Calculated properties

the S + K system (two neutral atoms in free space) (lowest electronic state found, head-on collision, by centre-of-mass energy) was studied in scalar-relativistic PBE0 (remark: not checked against measurements), where its minimum interatomic separation R<sub>min</sub> in a collision at 1000 eV equals 0.4448 angstrom and its minimum interatomic separation R<sub>min</sub> in a collision at 3000 eV equals 0.285 angstrom.
an isolated pair of neutral Si and Ti atoms (lowest electronic state found, head-on collision, by centre-of-mass energy) was studied in scalar-relativistic MP2 (remark: not checked against measurements; less sure, as one determinant describes the pair poorly), where its minimum interatomic separation R<sub>min</sub> in a collision at 100 eV equals 0.926 angstrom.
an isolated pair of neutral Ir and Au atoms (lowest electronic state found, head-on collision, by centre-of-mass energy) was studied in scalar-relativistic CCSD(T) (remark: not checked against measurements), where its minimum interatomic separation R<sub>min</sub> in a collision at 300 eV equals 1.023 angstrom.
the S + Tc system (two neutral atoms in free space) (lowest electronic state found, head-on collision, by centre-of-mass energy) was studied in scalar-relativistic ωB97M-V (remark: not checked against measurements), where its minimum interatomic separation R<sub>min</sub> in a collision at 1 eV equals 1.639 angstrom, its minimum interatomic separation R<sub>min</sub> in a collision at 3 eV equals 1.577 angstrom, its minimum interatomic separation R<sub>min</sub> in a collision at 10 eV equals 1.442 angstrom, its minimum interatomic separation R<sub>min</sub> in a collision at 30 eV equals 1.256 angstrom, its minimum interatomic separation R<sub>min</sub> in a collision at 100 eV equals 1.010 angstrom and its minimum interatomic separation R<sub>min</sub> in a collision at 300 eV equals 0.784 angstrom.
Within scalar-relativistic MP2, the Ne + Cd system (two neutral atoms in free space) (lowest electronic state found, head-on collision, by centre-of-mass energy) (remark: not checked against measurements) is found to have a minimum interatomic separation R<sub>min</sub> in a collision at 1000 eV of 0.4927 angstrom and a minimum interatomic separation R<sub>min</sub> in a collision at 3000 eV of 0.3233 angstrom.
Within scalar-relativistic r2SCAN, the Ar + Pb system (two neutral atoms in free space) (lowest electronic state found, head-on collision, by centre-of-mass energy) (remark: not checked against measurements; lacks spin-orbit coupling, which matters here) is found to have a minimum interatomic separation R<sub>min</sub> in a collision at 1 eV of 2.364 angstrom, a minimum interatomic separation R<sub>min</sub> in a collision at 3 eV of 2.101 angstrom, a minimum interatomic separation R<sub>min</sub> in a collision at 10 eV of 1.783 angstrom, a minimum interatomic separation R<sub>min</sub> in a collision at 30 eV of 1.483 angstrom and a minimum interatomic separation R<sub>min</sub> in a collision at 100 eV of 1.156 angstrom.
the Tc + Hg system (two neutral atoms in free space) (lowest electronic state found, head-on collision, by centre-of-mass energy) was studied in scalar-relativistic LDA (remark: not checked against measurements), where its minimum interatomic separation R<sub>min</sub> in a collision at 1000 eV equals 0.739 angstrom and its minimum interatomic separation R<sub>min</sub> in a collision at 3000 eV equals 0.541 angstrom.
the Cd + Sn system (two neutral atoms in free space) (lowest electronic state found, head-on collision, by centre-of-mass energy) was studied in scalar-relativistic ωB97M-V (remark: not checked against measurements), where its minimum interatomic separation R<sub>min</sub> in a collision at 1 eV equals 2.215 angstrom, its minimum interatomic separation R<sub>min</sub> in a collision at 3 eV equals 2.035 angstrom, its minimum interatomic separation R<sub>min</sub> in a collision at 10 eV equals 1.776 angstrom, its minimum interatomic separation R<sub>min</sub> in a collision at 30 eV equals 1.517 angstrom, its minimum interatomic separation R<sub>min</sub> in a collision at 100 eV equals 1.237 angstrom and its minimum interatomic separation R<sub>min</sub> in a collision at 300 eV equals 0.981 angstrom.
the Tc + Ta system (two neutral atoms in free space) (lowest electronic state found, head-on collision, by centre-of-mass energy) was studied in scalar-relativistic r2SCAN (remark: not checked against measurements), where its minimum interatomic separation R<sub>min</sub> in a collision at 300 eV equals 0.933 angstrom, its minimum interatomic separation R<sub>min</sub> in a collision at 1000 eV equals 0.709 angstrom and its minimum interatomic separation R<sub>min</sub> in a collision at 3000 eV equals 0.523 angstrom.
Within scalar-relativistic PBE0, an isolated pair of neutral Mn and W atoms (lowest electronic state found, head-on collision, by centre-of-mass energy) (remark: not checked against measurements) is found to have a minimum interatomic separation R<sub>min</sub> in a collision at 300 eV of 0.838 angstrom, a minimum interatomic separation R<sub>min</sub> in a collision at 1000 eV of 0.634 angstrom and a minimum interatomic separation R<sub>min</sub> in a collision at 3000 eV of 0.4585 angstrom.
the Ar + Cu system (two neutral atoms in free space) (lowest electronic state found, head-on collision, by centre-of-mass energy) was studied in scalar-relativistic ωB97M-V (remark: not checked against measurements), where its minimum interatomic separation R<sub>min</sub> in a collision at 1 eV equals 1.973 angstrom, its minimum interatomic separation R<sub>min</sub> in a collision at 3 eV equals 1.712 angstrom, its minimum interatomic separation R<sub>min</sub> in a collision at 10 eV equals 1.445 angstrom, its minimum interatomic separation R<sub>min</sub> in a collision at 30 eV equals 1.198 angstrom, its minimum interatomic separation R<sub>min</sub> in a collision at 100 eV equals 0.919 angstrom and its minimum interatomic separation R<sub>min</sub> in a collision at 300 eV equals 0.700 angstrom.
an isolated pair of neutral Ni and Nb atoms (lowest electronic state found, head-on collision, by centre-of-mass energy) was studied in scalar-relativistic ωB97M-V (remark: not checked against measurements), where its minimum interatomic separation R<sub>min</sub> in a collision at 1 eV equals 1.707 angstrom, its minimum interatomic separation R<sub>min</sub> in a collision at 3 eV equals 1.605 angstrom, its minimum interatomic separation R<sub>min</sub> in a collision at 10 eV equals 1.432 angstrom, its minimum interatomic separation R<sub>min</sub> in a collision at 30 eV equals 1.240 angstrom, its minimum interatomic separation R<sub>min</sub> in a collision at 100 eV equals 1.009 angstrom and its minimum interatomic separation R<sub>min</sub> in a collision at 300 eV equals 0.801 angstrom.
Within scalar-relativistic r2SCAN, an isolated pair of neutral Na and Ni atoms (lowest electronic state found, head-on collision, by centre-of-mass energy) (remark: not checked against measurements) is found to have a minimum interatomic separation R<sub>min</sub> in a collision at 1000 eV of 0.4211 angstrom and a minimum interatomic separation R<sub>min</sub> in a collision at 3000 eV of 0.2775 angstrom.
the B + Ag system (two neutral atoms in free space) (lowest electronic state found, head-on collision, by centre-of-mass energy) was studied in scalar-relativistic ωB97M-V (remark: not checked against measurements), where its minimum interatomic separation R<sub>min</sub> in a collision at 1 eV equals 1.534 angstrom, its minimum interatomic separation R<sub>min</sub> in a collision at 3 eV equals 1.429 angstrom, its minimum interatomic separation R<sub>min</sub> in a collision at 10 eV equals 1.238 angstrom, its minimum interatomic separation R<sub>min</sub> in a collision at 30 eV equals 1.026 angstrom, its minimum interatomic separation R<sub>min</sub> in a collision at 100 eV equals 0.797 angstrom and its minimum interatomic separation R<sub>min</sub> in a collision at 300 eV equals 0.598 angstrom.
the N + Ti system (two neutral atoms in free space) (lowest electronic state found, head-on collision, by centre-of-mass energy) was studied in scalar-relativistic ωB97M-V (remark: not checked against measurements), where its minimum interatomic separation R<sub>min</sub> in a collision at 1 eV equals 1.198 angstrom, its minimum interatomic separation R<sub>min</sub> in a collision at 3 eV equals 1.156 angstrom, its minimum interatomic separation R<sub>min</sub> in a collision at 10 eV equals 1.055 angstrom, its minimum interatomic separation R<sub>min</sub> in a collision at 30 eV equals 0.910 angstrom, its minimum interatomic separation R<sub>min</sub> in a collision at 100 eV equals 0.723 angstrom and its minimum interatomic separation R<sub>min</sub> in a collision at 300 eV equals 0.543 angstrom.
Within scalar-relativistic PBE0, the Sb + Pb system (two neutral atoms in free space) (lowest electronic state found, head-on collision, by centre-of-mass energy) (remark: not checked against measurements; lacks spin-orbit coupling, which matters here) is found to have a minimum interatomic separation R<sub>min</sub> in a collision at 1 eV of 2.097 angstrom, a minimum interatomic separation R<sub>min</sub> in a collision at 3 eV of 2.000 angstrom, a minimum interatomic separation R<sub>min</sub> in a collision at 10 eV of 1.810 angstrom, a minimum interatomic separation R<sub>min</sub> in a collision at 30 eV of 1.576 angstrom and a minimum interatomic separation R<sub>min</sub> in a collision at 100 eV of 1.294 angstrom.
an isolated neutral Cl–Cl atom pair (lowest electronic state found, head-on collision, by centre-of-mass energy) was studied in scalar-relativistic MP2 (remark: not checked against measurements), where its minimum interatomic separation R<sub>min</sub> in a collision at 1 eV equals 1.573 angstrom, its minimum interatomic separation R<sub>min</sub> in a collision at 3 eV equals 1.506 angstrom, its minimum interatomic separation R<sub>min</sub> in a collision at 10 eV equals 1.367 angstrom, its minimum interatomic separation R<sub>min</sub> in a collision at 30 eV equals 1.184 angstrom, its minimum interatomic separation R<sub>min</sub> in a collision at 100 eV equals 0.945 angstrom and its minimum interatomic separation R<sub>min</sub> in a collision at 300 eV equals 0.683 angstrom.
Within scalar-relativistic CCSD(T), the Ru + Os system (two neutral atoms in free space) (lowest electronic state found, head-on collision, by centre-of-mass energy) (remark: not checked against measurements; lacks spin-orbit coupling, which matters here) is found to have a minimum interatomic separation R<sub>min</sub> in a collision at 1 eV of 1.709 angstrom, a minimum interatomic separation R<sub>min</sub> in a collision at 3 eV of 1.657 angstrom, a minimum interatomic separation R<sub>min</sub> in a collision at 10 eV of 1.541 angstrom, a minimum interatomic separation R<sub>min</sub> in a collision at 30 eV of 1.381 angstrom and a minimum interatomic separation R<sub>min</sub> in a collision at 100 eV of 1.166 angstrom.
Within scalar-relativistic LDA, the H + Kr system (two neutral atoms in free space) (lowest electronic state found, head-on collision, by centre-of-mass energy) (remark: not checked against measurements) is found to have a minimum interatomic separation R<sub>min</sub> in a collision at 1000 eV of 0.1728 angstrom and a minimum interatomic separation R<sub>min</sub> in a collision at 3000 eV of 0.0903 angstrom.
Within scalar-relativistic MP2, an isolated pair of neutral Si and Sb atoms (lowest electronic state found, head-on collision, by centre-of-mass energy) (remark: not checked against measurements) is found to have a minimum interatomic separation R<sub>min</sub> in a collision at 1 eV of 1.810 angstrom, a minimum interatomic separation R<sub>min</sub> in a collision at 3 eV of 1.727 angstrom, a minimum interatomic separation R<sub>min</sub> in a collision at 10 eV of 1.563 angstrom, a minimum interatomic separation R<sub>min</sub> in a collision at 30 eV of 1.330 angstrom, a minimum interatomic separation R<sub>min</sub> in a collision at 100 eV of 1.035 angstrom and a minimum interatomic separation R<sub>min</sub> in a collision at 300 eV of 0.796 angstrom.
the C + Ag system (two neutral atoms in free space) (lowest electronic state found, head-on collision, by centre-of-mass energy) was studied in scalar-relativistic MP2 (remark: not checked against measurements), where its minimum interatomic separation R<sub>min</sub> in a collision at 1 eV equals 1.499 angstrom, its minimum interatomic separation R<sub>min</sub> in a collision at 3 eV equals 1.407 angstrom, its minimum interatomic separation R<sub>min</sub> in a collision at 10 eV equals 1.240 angstrom, its minimum interatomic separation R<sub>min</sub> in a collision at 30 eV equals 1.041 angstrom, its minimum interatomic separation R<sub>min</sub> in a collision at 100 eV equals 0.812 angstrom and its minimum interatomic separation R<sub>min</sub> in a collision at 300 eV equals 0.619 angstrom.
Within scalar-relativistic Hartree-Fock, an isolated pair of neutral O and Sr atoms (lowest electronic state found, head-on collision, by centre-of-mass energy) (remark: not checked against measurements) is found to have a minimum interatomic separation R<sub>min</sub> in a collision at 3000 eV of 0.2777 angstrom.
Within scalar-relativistic LDA, the Tc + Hf system (two neutral atoms in free space) (lowest electronic state found, head-on collision, by centre-of-mass energy) (remark: not checked against measurements) is found to have a minimum interatomic separation R<sub>min</sub> in a collision at 300 eV of 0.926 angstrom, a minimum interatomic separation R<sub>min</sub> in a collision at 1000 eV of 0.704 angstrom and a minimum interatomic separation R<sub>min</sub> in a collision at 3000 eV of 0.521 angstrom.
Within scalar-relativistic r2SCAN, an isolated pair of neutral Be and Br atoms (lowest electronic state found, head-on collision, by centre-of-mass energy) (remark: not checked against measurements) is found to have a minimum interatomic separation R<sub>min</sub> in a collision at 1 eV of 1.430 angstrom, a minimum interatomic separation R<sub>min</sub> in a collision at 3 eV of 1.367 angstrom, a minimum interatomic separation R<sub>min</sub> in a collision at 10 eV of 1.224 angstrom, a minimum interatomic separation R<sub>min</sub> in a collision at 30 eV of 1.019 angstrom, a minimum interatomic separation R<sub>min</sub> in a collision at 100 eV of 0.738 angstrom and a minimum interatomic separation R<sub>min</sub> in a collision at 300 eV of 0.520 angstrom.
Within scalar-relativistic CCSD(T), the Xe + La system (two neutral atoms in free space) (lowest electronic state found, head-on collision, by centre-of-mass energy) (remark: not checked against measurements) is found to have a minimum interatomic separation R<sub>min</sub> in a collision at 1 eV of 2.769 angstrom, a minimum interatomic separation R<sub>min</sub> in a collision at 3 eV of 2.461 angstrom, a minimum interatomic separation R<sub>min</sub> in a collision at 10 eV of 2.092 angstrom, a minimum interatomic separation R<sub>min</sub> in a collision at 30 eV of 1.754 angstrom, a minimum interatomic separation R<sub>min</sub> in a collision at 1000 eV of 0.755 angstrom and a minimum interatomic separation R<sub>min</sub> in a collision at 3000 eV of 0.539 angstrom.
Within scalar-relativistic CCSD(T), the Mg + Ir system (two neutral atoms in free space) (lowest electronic state found, head-on collision, by centre-of-mass energy) (remark: not checked against measurements; lacks spin-orbit coupling, which matters here; less sure, as one determinant describes the pair poorly) is found to have a minimum interatomic separation R<sub>min</sub> in a collision at 1 eV of 1.929 angstrom and a minimum interatomic separation R<sub>min</sub> in a collision at 3 eV of 1.748 angstrom.
Within scalar-relativistic LDA, the Ar + Rh system (two neutral atoms in free space) (lowest electronic state found, head-on collision, by centre-of-mass energy) (remark: not checked against measurements) is found to have a minimum interatomic separation R<sub>min</sub> in a collision at 1000 eV of 0.565 angstrom and a minimum interatomic separation R<sub>min</sub> in a collision at 3000 eV of 0.3869 angstrom.
Within scalar-relativistic CCSD(T), an isolated pair of neutral Fe and Pb atoms (lowest electronic state found, head-on collision, by centre-of-mass energy) (remark: not checked against measurements) is found to have a minimum interatomic separation R<sub>min</sub> in a collision at 300 eV of 0.898 angstrom.
Within scalar-relativistic CCSD(T), the Cu + Pd system (two neutral atoms in free space) (lowest electronic state found, head-on collision, by centre-of-mass energy) (remark: not checked against measurements; less sure, as one determinant describes the pair poorly) is found to have a minimum interatomic separation R<sub>min</sub> in a collision at 1 eV of 1.838 angstrom, a minimum interatomic separation R<sub>min</sub> in a collision at 3 eV of 1.725 angstrom and a minimum interatomic separation R<sub>min</sub> in a collision at 30 eV of 1.321 angstrom.
the Sr + Te system (two neutral atoms in free space) (lowest electronic state found, head-on collision, by centre-of-mass energy) was studied in scalar-relativistic Hartree-Fock (remark: not checked against measurements), where its minimum interatomic separation R<sub>min</sub> in a collision at 1000 eV equals 0.701 angstrom and its minimum interatomic separation R<sub>min</sub> in a collision at 3000 eV equals 0.4922 angstrom.
Within scalar-relativistic MP2, the Li + O system (two neutral atoms in free space) (lowest electronic state found, head-on collision, by centre-of-mass energy) (remark: not checked against measurements) is found to have a minimum interatomic separation R<sub>min</sub> in a collision at 1 eV of 1.091 angstrom, a minimum interatomic separation R<sub>min</sub> in a collision at 3 eV of 1.027 angstrom, a minimum interatomic separation R<sub>min</sub> in a collision at 10 eV of 0.887 angstrom, a minimum interatomic separation R<sub>min</sub> in a collision at 30 eV of 0.674 angstrom, a minimum interatomic separation R<sub>min</sub> in a collision at 100 eV of 0.4308 angstrom and a minimum interatomic separation R<sub>min</sub> in a collision at 300 eV of 0.2825 angstrom.
Within scalar-relativistic r2SCAN, the Li + Re system (two neutral atoms in free space) (lowest electronic state found, head-on collision, by centre-of-mass energy) (remark: not checked against measurements) is found to have a minimum interatomic separation R<sub>min</sub> in a collision at 300 eV of 0.534 angstrom, a minimum interatomic separation R<sub>min</sub> in a collision at 1000 eV of 0.3502 angstrom and a minimum interatomic separation R<sub>min</sub> in a collision at 3000 eV of 0.2198 angstrom.